Simulation summary

BaLaScHfO6 (space group No. 146) was studied in r2SCAN, where its ε_s equals 17.8.
Within PBEsol, RbBaAs (space group F-43m) is found to have a CBM effective mass of 0.23 m_0.
Within r2SCAN, HfAuGa (space group No. 216) is found to have a hole conductivity effective mass (directional harmonic mean) of 0.681 m_0, an isotropic shear modulus μ (Hill approximation) of 59.09 GPa, a Young's modulus E in the Hill approximation of 155.2 GPa, an elastic tensor component C11 of 190.1 GPa and an elastic tensor component C12 of 113.0 GPa.
Within MACE-MPA-0 (machine-learned potential), ZrAuCu (space group No. 187) is found to have a cell volume per atom of 17.4 A^3/atom.
Within Hartree-Fock+SOC, SrPb3S4 (space group No. 166) (+0.5% uniaxial strain along [1-100]) is found to have a strain energy per atom of 0.157 meV per atom and a uniaxial stress σ (positive in tension) of 0.348 GPa.
Ba2ScRuO6 (space group No. 166) (on the lattice of Ba2LaRuO6) was studied in PBEsol, where its mean nearest-neighbour distance equals 2.232 Å and its Sc-site bond length averaged over the 6 nearest neighbours equals 2.220 Å.
ZrSnS3Se (space group No. 156) was studied in rVV10, where its maximum zone-centre phonon frequency ω_max of the modelled cell equals 316.2 cm⁻¹.
Rb4HIBr2 (space group No. 10) was studied in PBEsol, where its K_0 equals 12 GPa.